Within r²SCAN+rVV10 with HSE06 band edges, the point defect W_i in rhombohedral Bi2Te3 (remark: a lower state may be missing; this method missed its lab check on levels) is found to have a ZPL for capture of a valence-band hole (initial charge state 0) of 0.65 eV and a reorganisation energy λ for hole capture by a centre of charge 0 of 0.51 eV. The point defect Er_Hf in HfZrO4 (P21, monoclinic) (an ordered alloy) was studied in r²SCAN with HSE06 band edges + a polaron self-interaction correction (remark: a charge may not be stable; this method missed its lab check on levels), where its zero-phonon line (ZPL) for electron capture at q = 0 equals 4.89 eV, its reorganisation energy λ for electron capture by a centre of charge 0 equals 1.12 eV, its mean phonon energy ħω for electron capture at q = 0 equals 52 meV, its S (Huang–Rhys, lower bound) for e⁻ capture at q = 0 equals 21.6, its classical barrier for electron capture by multiphonon emission at a center of charge 0 equals 3.17 eV and its FWHM at 300 K of the luminescence from electron capture by a centre of charge 0 equals 0.65 eV. Co on Mg's site in MgZnSe2 (P-4m2) (an ordered alloy) was studied in r²SCAN+rVV10 with HSE06 band edges (remark: this method missed its lab check on levels), where its zero-phonon line (ZPL) for electron capture at q = +1 equals 2.67 eV, its reorganisation energy λ for electron capture by a centre of charge +1 equals 0.24 eV, its mean phonon energy ħω for electron capture at q = +1 equals 28 meV, its S (Huang–Rhys, lower bound) for e⁻ capture at q = +1 equals 8.6, its classical barrier for electron capture by multiphonon emission at a center of charge +1 equals 6.02 eV and its FWHM at 300 K of the luminescence from electron capture by a centre of charge +1 equals 0.28 eV. Within DFT-HSE06, a Ru-on-Dy substitution in C-type Dy2O3 (site 8a, first coordination shell 6 × O, average site–O distance 2.28 Å) is found to have a ZPL for capture of a valence-band hole (initial charge state 0) of 2.90 eV, a reorganisation energy λ for hole capture by a centre of charge 0 of 0.91 eV, a mean phonon energy ħω for hole capture at q = 0 of 65 meV, a lower bound on the electron–phonon coupling strength (Huang–Rhys S) for hole capture at defect charge 0 of 14.0, a classical activation energy for non-radiative capture of a hole by the defect with charge 0 of 1.08 eV and an Eem (radiative h⁺ capture, initial charge 0) of 1.99 eV. Within DFT-HSE06, Ca on Al's site in Al2SbAs (P-4m2) (an ordered alloy) (remark: not converged with the cell's size; a lower state may be missing; not checked against measurements) is found to have a zero-phonon line (ZPL) for electron capture at q = 0 of 0.96 eV, a reorganisation energy λ for electron capture by a centre of charge 0 of 0.25 eV, a mean phonon energy ħω for electron capture at q = 0 of 30 meV, a S (Huang–Rhys, lower bound) for e⁻ capture at q = 0 of 8.4, a classical barrier for electron capture by multiphonon emission at a center of charge 0 of 0.50 eV and a peak photon energy emitted if electron capture by the 0 charge state is radiative of 0.71 eV. Within DD-RSH-CAM, the point defect Ca_Mo in 2H-MoSe2 is found to have a ZPL for capture of a valence-band hole (initial charge state -2) of 0.94 eV, a reorganisation energy λ for hole capture by a centre of charge -2 of 0.03 eV, an Eem (radiative h⁺ capture, initial charge -2) of 0.91 eV and a full width at half maximum of the emission band at 300 K for hole capture at charge -2 of 0.09 eV. The point defect Pd_i in zircon (ZrSiO4) was studied in DD-RSH-CAM (remark: a lower state may be missing; this method missed its lab check on levels), where its zero-phonon line (ZPL) for electron capture at q = +2 equals 4.73 eV, its reorganisation energy λ for electron capture by a centre of charge +2 equals 1.47 eV, its mean phonon energy ħω for electron capture at q = +2 equals 68 meV, its S (Huang–Rhys, lower bound) for e⁻ capture at q = +2 equals 21.4, its classical barrier for electron capture by multiphonon emission at a center of charge +2 equals 1.82 eV and its peak photon energy emitted if electron capture by the +2 charge state is radiative equals 3.27 eV. Mo on Si's site in Si2CN4 (Aea2) was studied in DD-RSH-CAM, where its ZPL for capture of a valence-band hole (initial charge state -1) equals 4.50 eV, its reorganisation energy λ for hole capture by a centre of charge -1 equals 1.33 eV, its mean phonon energy ħω for hole capture at q = -1 equals 91 meV, its classical activation energy for non-radiative capture of a hole by the defect with charge -1 equals 1.90 eV, its Eem (radiative h⁺ capture, initial charge -1) equals 3.18 eV and its full width at half maximum of the emission band at 300 K for hole capture at charge -1 equals 0.84 eV. Pt on Zn's site in MgZn7Se8 (F-43m) (an ordered alloy, on the 4b site with 4 Se neighbours at a mean 2.47 Å) was studied in DFT-HSE06, where its ZPL for capture of a valence-band hole (initial charge state -1) equals 1.63 eV, its reorganisation energy λ for hole capture by a centre of charge -1 equals 0.22 eV, its mean phonon energy ħω for hole capture at q = -1 equals 23 meV, its lower bound on the electron–phonon coupling strength (Huang–Rhys S) for hole capture at defect charge -1 equals 9.8, its classical activation energy for non-radiative capture of a hole by the defect with charge -1 equals 2.23 eV and its Eem (radiative h⁺ capture, initial charge -1) equals 1.41 eV. Within DD-RSH-CAM, the point defect As_Te in Mg3CdTe4 (P-43m, cubic) (an ordered alloy) (remark: a charge may not be stable; this method missed its lab check on levels) is found to have a zero-phonon line (ZPL) for electron capture at q = 0 of 2.44 eV, a reorganisation energy λ for electron capture by a centre of charge 0 of 0.45 eV, a mean phonon energy ħω for electron capture at q = 0 of 25 meV, a S (Huang–Rhys, lower bound) for e⁻ capture at q = 0 of 18.1, a classical barrier for electron capture by multiphonon emission at a center of charge 0 of 2.19 eV and a peak photon energy emitted if electron capture by the 0 charge state is radiative of 1.99 eV. Within DD-RSH-CAM, the point defect Ag_i in C (Fd-3m, cubic) (remark: a lower state may be missing; not converged with the cell's size; this method missed its lab check on levels) is found to have a ZPL for capture of a valence-band hole (initial charge state -1) of 3.05 eV, a reorganisation energy λ for hole capture by a centre of charge -1 of 0.19 eV, a mean phonon energy ħω for hole capture at q = -1 of 78 meV, a lower bound on the electron–phonon coupling strength (Huang–Rhys S) for hole capture at defect charge -1 of 2.4, a classical activation energy for non-radiative capture of a hole by the defect with charge -1 of 10.99 eV and an Eem (radiative h⁺ capture, initial charge -1) of 2.86 eV. Au on Ti's site in cubic SrTiO3 (Pm-3m) was studied in r²SCAN with HSE06 band edges (remark: a charge may not be stable), where its ZPL for capture of a valence-band hole (initial charge state 0) equals 1.99 eV, its reorganisation energy λ for hole capture by a centre of charge 0 equals 1.07 eV, its mean phonon energy ħω for hole capture at q = 0 equals 70 meV, its lower bound on the electron–phonon coupling strength (Huang–Rhys S) for hole capture at defect charge 0 equals 15.2, its classical activation energy for non-radiative capture of a hole by the defect with charge 0 equals 0.20 eV and its full width at half maximum of the emission band at 300 K for hole capture at charge 0 equals 0.69 eV.